Calculated properties

Formula; Symmetry; Functional; Remark; E_f [eV per atom]; lab value
PdCo7; Fmmm; vdW-DF-cx; -; 0.07; -
B1 SiC; -; PBE+rVV10L; doubtful: it includes the strain energy of another functional's geometry; 0.45; SiC (phase not stated): formation enthalpy = -65.3 kJ/mol (298 K)
KLaTiO4; P4/nmm; revPBE; -; -2.93; -
In2Ga2SSe3; P3m1; PET-MAD-S 1.6+D3(BJ) (machine-learned potential); -; -0.67; -